Calculated properties

SCAN predicts that β-N₄Si₃ has a calculated direct band gap of 5.165 eV. In the lab, N4Si3 (γ, spinel, Fd-3m) shows a band gap of 5.05 eV.

AM05 gives Li2PdAl (F-43m) a DOS near EF (about ±0.2 eV) of 0.366 states/eV per atom and a mean Fermi velocity ⟨vF⟩ of 8.470 10⁵ m/s.

PBE predicts that hexagonal PtSb (No. 194) (on the lattice of PtBi) has a lowest zone-center optical phonon frequency (negative if imaginary) of 20.86 cm^-1.

PBEsol predicts that monoclinic Al₂As₃GaIn₃P₃ (No. 8) (-2% uniaxial strain along [001]) has a longest In bond length in the first coordination shell of 2.614 Å and an average lateral strain of 0.552 %.

PET-OMat-S (machine-learned potential) gives trigonal Cu₅Li₃ (No. 156) a formation enthalpy of 0.01 eV atom⁻¹.

r2SCAN predicts that orthorhombic ordered Hf₀.₅Ti₁.₅CN (No. 25) has a DOS near EF (about ±0.2 eV) of 0.259 states/eV per atom.

PBEsol gives rhombohedral Fe₂Ni₃ (No. 166) (+0.75% biaxial strain in the (0001) plane) a lattice parameter along the a axis of 2.485 Å, a lattice constant c of 30.36 Å, a mass per unit volume of 8.827 g cm⁻³, an average nearest-neighbor distance of 2.456 Å, a distance from nickel to the closest atom in its first coordination shell of 2.453 Å and a longest Ni bond length in the first coordination shell of 2.485 Å.

PBEsol predicts that monoclinic Cd₂InO₆V (No. 12) has a shear modulus (VRH average) of 64.51 GPa, a VRH-averaged elastic modulus E of 172.8 GPa, a Poisson's ratio (Hill) of 0.339, a longitudinal wave speed cL in a polycrystal of 6.176 km s⁻¹ and a shear sound speed (polycrystalline) of 3.048 km s⁻¹.